First-principles data

The nearest metal to an H on metal at interstitial H (charge -1) in a-InGaZnO (In:Ga:Zn = 1:1:2) was studied in r2SCAN ΔSCF (remark: not checked against measurements; a learned potential made the glass; some sites include a lasting rearrangement of the glass; most sites probably have a lower form), where its 1σ of the Ga 2p CLS (N = 5 sites with Ga as that atom) equals 0.22 eV and its 1σ of the Zn 2p CLS (N = 14 sites with Zn as that atom) equals 0.27 eV.
Within HSE06 on r2SCAN+rVV10 geometries, gallium and tantalum co-doped Hf0.5Zr0.5O2, monoclinic P21/c polymorph, 12.5% and 12.5% of cation sites respectively (fully relaxed, single Hf12Zr12Ga4Ta4O64 SQS) (remark: not checked against measurements) is found to have an E_HOMO − E_HOMO(polar Pca2_1 phase), anion-aligned of 0.00 eV and a conduction-band offset relative to the polar Pca21 phase (anion-aligned) of -0.27 eV.
tetragonal (P42/nmc) ZrO2 (clamped to the polar phase's (001) plane at 0% biaxial strain, in its own lowest orientation) was studied in DFT-LDA (remark: the same calculation in r2SCAN+rVV10 missed its lab check), where its mean static relative permittivity at constant strain equals 45.2, its static εzz at fixed strain, z along the film normal and the fourfold axis normal to z equals 58.3, its smallest eigenvalue of the static εr tensor at zero strain change equals 19.4, its second-largest principal static permittivity at constant strain equals 57.9 and its largest principal static dielectric constant at fixed strain equals 58.3.
Within r2SCAN meta-GGA, Sc/Ta co-substituted Pca2₁ HfO2 (Sc on 3.12% of cation sites, Ta on 3.12% of cation sites) (at zero stress, one Hf30ScTaO64 SQS realization, spatially uniform switching, roles of polar and spacer layers exchanged) (remark: not checked against measurements) is found to have a polarisation switching barrier of 58.7 meV per formula unit, a ΔE(reversed − initial), same dopant site occupancy of -0.2 meV per formula unit and a ferroelectric polarization Ps along c, half of the total reversal 2P_s of 52.1 μC cm⁻².
Within r2SCAN+rVV10, the etch step (*O)2SiF2 + NH3(g) → (*O)SiF2(NH2) + *OH (NH3 breaking the Si-O back bond; once the site has reacted with 1 HF) on α-cristobalite SiO2(101) at a single-silanol coverage of 4.9 groups/nm² (lateral cell size: 1.63 nm²) (remark: not checked against measurements) is found to have an E_ads of the reactant (negative if bound) of -0.71 eV, a reaction energy from separated reactants to product of 0.22 eV and a reaction energy ΔE at the best site identified (product minus isolated reactants) of 0.11 eV.
Within transition-state theory on ωB97M-V//r2SCAN+rVV10, methoxytrimethylsilane adsorbed on amorphous Al2O3 with 7.2 OH per nm² (1.11 nm² cell) (remark: not checked against measurements; one patch of a glass that a learned potential made; the slab has a lower form) is found to have an Arrhenius E_des for intact molecular desorption at 250 °C of 1.15 eV, a base-10 logarithm of the rate constant for desorption of the intact molecule in s⁻¹ at 150 °C of 5.3, a base-10 logarithm of the rate constant for desorption of the intact molecule in s⁻¹ at 250 °C of 7.9, a base-10 logarithm of the rate constant for desorption of the intact molecule in s⁻¹ at 350 °C of 9.7 and a base-10 logarithm of the rate constant for desorption of the intact molecule in s⁻¹ at 450 °C of 10.9.
the metathesis reaction RhH(CO)4 + SiH2Cl2 → RhCl(CO)4 + SiH3Cl in the gas phase was studied in ωB97X-D3(BJ), where its length of the reacting Rh–H bond in the first reactant equals 1.58 Å, its Rh–H Mayer bond order in the first reactant (reacting bond) equals 0.78, its Rh partial charge in the first reactant (Hirshfeld scheme) equals 0.16 e, its length of the reacting Si–Cl bond in the second reactant equals 2.04 Å, its Mayer bond order of the reacting Si-Cl bond in the second reactant equals 1.18 and its charge on the silicon centre in the second reactant by Hirshfeld partitioning equals 0.35 e.
Within PBE0-D3(BJ)/SMD//B3LYP-D4, the aqueous cleavage of the Si-O bond of Si(NH2)(OH)2-OSiH3 (a cluster model of silicon oxynitride) by HF2⁻ (3 further explicit waters, etchant at 1 mol/L, an alternative to the lowest path found, associative path) (remark: this method missed its lab check) is found to have a Gibbs free energy barrier at 25 °C (largest rise from the reactants or any preceding minimum) of 71.4 kJ mol⁻¹.
An N atom (bonded to H and 2 C, and to Si of the surface; donating an H bond to N) of intact adsorbed HNMe2 on bare (0001) β-Si3N4 (0.67 nm⁻² coverage) was studied in PBEsol ΔSCF on r2SCAN+rVV10 geometries (remark: its lab check passed, but had no case like this; the surface is metastable, as it has a lower form), where its binding energy Eb of the nitrogen 1s level with respect to the vacuum level of the surface without adsorbates (calibrated to one measured line) equals 406.34 eV and its ΔEB(N 1s) relative to the substrate line equals 3.52 eV.
Within r2SCAN on rescaled PBEsol geometries, a free-standing (111) nanofilm (thickness 0.8 nm) of Co in #225 (number of atomic layers N = 4) (remark: not checked against measurements) is found to have an energy ΔE above the bulk crystalline phase (T = 0 K) of 0.397 eV per atom and a surface excess energy based on nominal area at 0 K of 2.38 J m⁻².
Within r2SCAN meta-GGA, Sc/V co-substituted Pca2₁ ZrO2 (Sc on 3.12% of cation sites, V on 3.12% of cation sites) (fully relaxed, single Zr30ScVO64 SQS) (remark: not checked against measurements) is found to have a theoretical energy band gap (counting any defect levels) of 2.11 eV.
Within r2SCAN-D4/SMD//B3LYP-D4 with 12 explicit outer waters, the aqueous equilibrium [MoF6(H2O)] + F⁻ ⇌ [MoF7]⁻ + H2O (remark: the same calculation in ωB97M-V/SMD missed its lab check; the method's mean absolute error on like measurements is 1.9 log units) is found to have a log₁₀ K_bind (25 °C) of 2.9.
O vacancy near the amorphous Al2O3/amorphous In3GaZn2O8 interface (d = 6.8 Å from interface 1 into a-In3GaZn2O8, first shell 1 Ga / 1 In / 2 Zn) was studied in HSE06 hybrid DFT (remark: one site in one model), where its total spin magnetisation in charge state 0 equals 0.00 Bohr magnetons and its shortest Zn-Zn distance across the vacancy in charge state 0 equals 2.48 Å.
platinum incorporated at one Si lattice site 0.5 Å beneath the Si-terminated (112) surface of WSi2 (tetragonal) was studied in rev-vdW-DF2 (remark: this method missed its lab check on pure metals), where its ΔE_sub (Pt from Pt(s), Si to Si(s)) equals -0.47 eV and its segregation energy E_seg with respect to the same type of site at a depth of 4.4 Å (negative if this site is favoured) equals -2.34 eV.
gaseous SiI3OCH(CH3)2 (partial pressure 10 Pa in 100 Pa of N2) was studied in unimolecular rate theory on CCSD(T)//PBE0-D3(BJ) (remark: the same calculation in ωB97M-V missed its lab check on main-group rates), where its log10 of the summed rate of all one-step unimolecular decomposition pathways in s⁻¹ at 100 °C equals -17.8, its log10 of the summed rate of all one-step unimolecular decomposition pathways in s⁻¹ at 200 °C equals -11.0, its log10 of the summed rate of all one-step unimolecular decomposition pathways in s⁻¹ at 300 °C equals -6.6, its log10 of the summed rate of all one-step unimolecular decomposition pathways in s⁻¹ at 400 °C equals -3.5 and its temperature needed for one-step unimolecular decomposition at a total rate of 0.01 s⁻¹ equals 460 °C.
Within r2SCAN meta-GGA, an In atom (bonded to 5 O; 2.83 Å from the defect) at interstitial H (charge -1; as H on metal; nearest metals Zn at 1.7 Å, Zn at 1.7 Å, In at 2.8 Å, Ga at 3.0 Å and Zn at 3.4 Å) in a-InGaZnO (In:Ga:Zn = 1:1:4) (remark: such values missed their lab check, which had only other elements; a learned potential made the glass; usually not the lowest form at this charge; the sign means little, as η is near 1) is found to have a nuclear quadrupole interaction constant C_Q(¹¹⁵In) of 221 MHz and a ηQ of 1.